Within transition-state theory on ωB97M-V//r2SCAN+rVV10, the reaction [C5H7O2]* + Ru(tmm)(CO)3 → [C5H7O2]Ru(tmm)(CO)2* + CO (Ru(tmm)(CO)3 = tricarbonyl(trimethylenemethane)ruthenium) at a full inhibitor layer of acetylacetone (enol) (bound by Hacac + OH* → C5H7O2* + H2O; 2.0 per nm²) on amorphous TiO2 film surface with an areal OH density of 4.1/nm² (1.46 nm² surface unit cell, gas-phase pressure of 10 Pa) (remark: not checked against measurements; one patch of a glass that a learned potential made; with estimated vibrations) is found to have a log10 of the site-normalized net reaction rate in s⁻¹ at 150 °C, with competing channels neglected of -11.0, a log10 of the site-normalized net reaction rate in s⁻¹ at 250 °C, with competing channels neglected of -9.1 and a log10 of the site-normalized net reaction rate in s⁻¹ at 350 °C, with competing channels neglected of -7.8.
The reaction RuO4 → RuO4* (in which the surface's Si-N bond parts) at a full inhibitor layer of acetic acid (bound by AcOH + NH2* → C2H3O2* + NH3; 4.3 per nm²) on a-Si3N4 with 4.3 NH2/nm² and 4.3 NH/nm² (1.16 nm² surface unit cell, gas-phase pressure of 10 Pa) was studied in transition-state theory on rev-vdW-DF2//r2SCAN+rVV10 (remark: not checked against measurements; from a constrained structure, not a true saddle; its edge-sharing tetrahedra may be unusually reactive; its electronic state is in doubt; one patch of a glass that a learned potential made; the final products' energy is unknown; the slab has a lower form; with estimated vibrations), where its log10 of the site-normalized net reaction rate in s⁻¹ at 150 °C, with competing channels neglected equals -45.1, its log10 of the site-normalized net reaction rate in s⁻¹ at 250 °C, with competing channels neglected equals -36.3 and its log10 of the site-normalized net reaction rate in s⁻¹ at 350 °C, with competing channels neglected equals -30.3.